{"compound": "HfMoZrCN2", "space_group": "Cmcm, no. 63", "system": "at 16 GPa", "method": "DFT (r2SCAN)", "density of states within about 0.4 eV of the Fermi level [states/eV per atom]": 0.502}